Simulation summary

bare Cu(100), Xe atom (bonded to Cu of the surface) of reacted XeF2 (split into Xe (on Cu) and 2 × F (on Cu)), coverage 0.99 per nm² / r²SCAN+rVV10 (remark: other products may be lower) / adsorbate–surface Xe–Cu bond length: 3.10 angstrom / height above the topmost non-hydrogen atom of the adsorbate-free surface: 3.1 angstrom